Computed values

At4Cs5H (I4) / r2SCAN+rVV10 / nearest neighbours (Cs–H) 3.13 Å / nearest neighbours (Cs–At) 3.80 Å
Br4Fr8I3 (C2/m) / r2SCAN+rVV10 / nearest neighbours (Fr–Br) 3.70 Å / nearest neighbours (Fr–I) 3.80 Å
LaCoN3 (C2/m) / DFT (r2SCAN) / nearest neighbours (N–N) 1.17 Å / nearest neighbours (Co–N) 1.66 Å / nearest neighbours (La–N) 2.43 Å
IrPd2Pt3 intermetallic (C2/m) / DFT (r2SCAN) / nearest neighbours (Ir–Pt) 2.74 Å / nearest neighbours (Pd–Pd) 2.74 Å / nearest neighbours (Pd–Pt) 2.75 Å
Ni8Sn2Ge (nickel tin germanide) (Immm) / DFT (r2SCAN) / nearest neighbours (Ni–Ge) 2.27 Å / nearest neighbours (Ni–Ni) 2.52 Å / nearest neighbours (Ni–Sn) 2.52 Å
Sr6Ga2RuO12 (strontium gallium ruthenium oxide) (C2/m) / DFT (r2SCAN) / nearest neighbours (Ru–O) 1.90 Å / nearest neighbours (Ga–O) 1.92 Å / nearest neighbours (Sr–O) 2.44 Å
K2InCl3 (potassium indium chloride) (Pmmn) / r2SCAN+rVV10 / nearest neighbours (In–Cl) 2.73 Å / nearest neighbours (K–Cl) 3.09 Å
Cs2Cu2Te3 (cesium copper telluride) (P-1) / r2SCAN+rVV10 / nearest neighbours (Cu–Cu) 2.47 Å / nearest neighbours (Cu–Te) 2.62 Å / nearest neighbours (Cs–Te) 3.63 Å